{"compound": "IGZO", "space_group": "P2/m, monoclinic", "system": "O_{i}-O_{i}, with its cations ordered, net spin 1 μB at charge +1 and 0 μB at charge 0", "method": "r²SCAN + one-dimensional multiphonon theory with HSE06 coupling", "remark": "one charge is never the lowest (negative U); the pair isn't bound at some charges; one vibration describes it poorly; one charge would lose its carrier to a band; from an extrapolated curve; such values missed their lab check badly, and real capture can be far faster", "direct non-radiative multiphonon capture cross-section for holes at 300 K, defect initially in charge state 0 [cm²]": 3e-19}
{"compound": "β-silicon nitride", "system": "Ti_{Si}-C_{Si}, net spin 0 μB at charge -2 and 1 μB at charge -3, in a metastable form at charge -3", "method": "DD-r²SCAN + one-dimensional multiphonon theory with HSE06 coupling", "remark": "the spin is unsure; the repulsion is overstated; such values missed their lab check badly, and real capture can be far faster", "electron capture cross-section σn at 300 K via direct multiphonon emission, defect charge q = -2 before capture [cm²]": 1.1e-21}
{"compound": "α-gallium nitride", "system": "F_{i}-Sc_{Ga}, net spin 1 μB at charge 0 and 0 μB at charge -1", "method": "HISS + one-dimensional multiphonon theory with HSE06 coupling", "remark": "one charge is never the lowest (negative U); one vibration describes it poorly; other routes probably dominate; such values missed their lab check badly, and real capture can be far faster", "electron capture cross-section σn at 300 K via direct multiphonon emission, defect charge q = 0 before capture [cm²]": 9e-22}
{"compound": "alpha-quartz silica", "system": "F_{i} center, net spin 0 μB at charge +1 and 1 μB at charge 0, in a metastable form at charge 0", "method": "r²SCAN + one-dimensional multiphonon theory with HSE06 coupling", "remark": "the same atoms are lower as another defect; such values missed their lab check badly, and real capture can be far faster", "direct non-radiative multiphonon capture cross-section for holes at 300 K, defect initially in charge state 0 [cm²]": 1.2e-22}
{"compound": "β-gallium oxide", "system": "H_{i}-Va_{Ga}, on the Ga site with 4 O neighbours at a mean 1.84 Å, net spin 1 μB at charge -1 and 0 μB at charge -2, in a metastable form at charge -2", "method": "HSE06 + one-dimensional multiphonon theory", "remark": "such values missed their lab check badly, and real capture can be far faster", "electron capture cross-section σn at 300 K via direct multiphonon emission, defect charge q = -1 before capture [cm²]": 1.9e-18, "electron capture cross-section σn at 150 K via direct multiphonon emission, defect charge q = -1 before capture [cm²]": 3.9e-19, "electron capture cross-section σn at 450 K via direct multiphonon emission, defect charge q = -1 before capture [cm²]": 4.5e-18, "Cn (300 K, direct multiphonon capture, defect charge q = -1 before capture) [cm³/s]": 4.2e-11, "activation energy of the electron capture cross-section near 300 K, charge state -1 [eV]": 0.06}
{"compound": "cubic boron arsenide", "system": "H_{i} center, net spin 0 μB at charge +1 and 1 μB at charge 0", "method": "HSE06 + one-dimensional multiphonon theory", "remark": "other routes probably dominate; such values missed their lab check badly, and real capture can be far faster", "direct non-radiative multiphonon capture cross-section for holes at 300 K, defect initially in charge state 0 [cm²]": 2.5e-20, "direct non-radiative multiphonon capture cross-section for holes at 150 K, defect initially in charge state 0 [cm²]": 3.8e-21, "direct non-radiative multiphonon capture cross-section for holes at 450 K, defect initially in charge state 0 [cm²]": 1.3e-19, "hole trapping coefficient at 300 K via direct multiphonon emission, trap charge state 0 prior to capture [cm³/s]": 4.3e-13, "apparent activation energy Eσ for hole capture at charge 0, from the cross-section near 300 K [eV]": 0.10}
{"compound": "4H-silicon carbide", "system": "F_{i}-Si_{C}, on the quasi-cubic site of C, net spin 0 μB at charge +3 and 1 μB at charge +2", "method": "HISS + one-dimensional multiphonon theory with HSE06 coupling", "remark": "one charge is never the lowest (negative U); the repulsion is overstated; such values missed their lab check badly, and real capture can be far faster", "direct non-radiative multiphonon capture cross-section for holes at 300 K, defect initially in charge state +2 [cm²]": 4.5e-21}
{"compound": "silicon-I", "system": "Fe_{i}-C_{Si}, net spin 3 μB at charge +1 and 2 μB at charge 0, in a metastable form at charge +1", "method": "HSE06 + one-dimensional multiphonon theory", "remark": "the pair isn't bound at some charges; other routes probably dominate; such values missed their lab check badly, and real capture can be far faster", "electron capture cross-section σn at 300 K via direct multiphonon emission, defect charge q = +1 before capture [cm²]": 1.9e-16, "electron capture cross-section σn at 150 K via direct multiphonon emission, defect charge q = +1 before capture [cm²]": 4e-17, "electron capture cross-section σn at 450 K via direct multiphonon emission, defect charge q = +1 before capture [cm²]": 5.7e-16, "Cn (300 K, direct multiphonon capture, defect charge q = +1 before capture) [cm³/s]": 3.9e-09, "activation energy of the electron capture cross-section near 300 K, charge state +1 [eV]": 0.07}